First-principles data

crystal	symmetry	method	result
La8RuCu2	C2/m	r2SCAN meta-GGA	ε2 at 3 eV excluding the intraband (Drude) term 11; ε2 at 5 eV excluding the intraband (Drude) term 5.2
TbNiSb2	P4/nmm	r2SCAN meta-GGA	average QTAIM charge of Tb 1.58 e; average QTAIM charge of Ni -0.38 e; average QTAIM charge of Sb -0.60 e
MnFeB	Cmcm	r2SCAN meta-GGA	magnetic polarization J 1.90 T; spin polarization ratio at the Fermi level -11 %
HfV4Mo5	P4/mmm	r2SCAN meta-GGA	nearest-neighbour V–Mo distance 2.63 Å; nearest-neighbour Hf–Mo distance 2.86 Å
La2Sc3Si4	Pnma	r2SCAN meta-GGA	nearest-neighbour Si–Si distance 2.52 Å; nearest-neighbour Sc–Si distance 2.76 Å; nearest-neighbour La–Si distance 3.06 Å
La5Pt3	P63/mcm	r2SCAN meta-GGA	La 5d electron count per atom (filled states) 2.2; centroid of the occupied La 5d PDOS (EF = 0) -2.08 eV; La 4f electron count per atom (filled states) 0.2; centroid of the occupied La 4f PDOS (EF = 0) -2.09 eV; Pt 5d electron count per atom (filled states) 8.9; centroid of the occupied Pt 5d PDOS (EF = 0) -3.54 eV
CsBaNpBr6	P-31c	r²SCAN+U	magnetic polarization J 0.11 T
CaMo6S8	R-3	r2SCAN meta-GGA	volume-normalized absorption cross section of a small nanosphere in water (400–700 nm) 7.9 μm²/μm³; volume-normalized absorption cross section of a small nanosphere in water (700–1350 nm) 1.7 μm²/μm³